Calculated properties

Q: What does r²SCAN+rVV10 give for AsH3 adsorbate on non-crystalline SiO2 with an areal density of 4.1 Si-CH3 groups per nm² (0.69 intact molecules per nm²) (remark: one small patch, and a learned potential made the glass)?
A: The substrate deformation energy E_def,sub is 0.00 eV, the adsorbate strain energy (distortion/interaction analysis) is 0.00 eV, the adsorbate-surface interaction energy E_int at the adsorbed geometry is -0.30 eV, the nonlocal vdW term of the adsorption energy is -0.20 eV, the adsorption ΔZPE is 0.03 eV and the highest adsorbate harmonic frequency is 2220 cm^-1.

Q: What does r²SCAN+rVV10 give for Si(100)-(2×1) with one H on each dimer atom and adsorbed PCl3 (0.85 intact molecules per nm²) (remark: at best metastable, as a reacted form is lower in r2SCAN+rVV10)?
A: The substrate deformation energy E_def,sub is 0.01 eV, the adsorbate strain energy (distortion/interaction analysis) is 0.00 eV, the adsorbate-surface interaction energy E_int at the adsorbed geometry is -0.33 eV, the nonlocal vdW term of the adsorption energy is -0.24 eV, the adsorption ΔZPE is 0.01 eV and the highest adsorbate harmonic frequency is 495 cm^-1.

Q: What does r²SCAN+rVV10 give for atomic H adsorbed on hydroxylated monoclinic HfO2(-111), with 2.3 terminal OH and 2.3 bridging OH per nm² (coverage 0.76 per nm²) (remark: a bond of the surface opens)?
A: The substrate deformation energy E_def,sub is 1.38 eV, the adsorbate-surface interaction energy E_int at the adsorbed geometry is -2.18 eV, the nonlocal vdW term of the adsorption energy is -0.06 eV, the adsorption ΔZPE is 0.31 eV and the highest adsorbate harmonic frequency is 3670 cm^-1.

Task: estimate the r²SCAN+rVV10 result for GaCl3 on the hydroxylated (0001) face of alpha-phase Al2O3 bearing 15.3 bridging OH nm⁻² (0.73 intact molecules per nm²).
Answer: substrate deformation energy E_def,sub 0.74 eV, adsorbate strain energy (distortion/interaction analysis) 0.84 eV, adsorbate-surface interaction energy E_int at the adsorbed geometry -3.72 eV, nonlocal vdW term of the adsorption energy -0.39 eV, adsorption ΔZPE 0.03 eV and highest adsorbate harmonic frequency 389 cm^-1